Calculated properties

tetragonal AlGaBaS$_{4}$ (P4/nbm)
functional: DD-r2SCANH
calculated E$_{gap}$: 4.69 eV

NBrCl (P-1), +2.4% biaxial strain in the (100) plane, other dimensions held
functional: ωB97X
calculated E$_{gap}$: 8.12 eV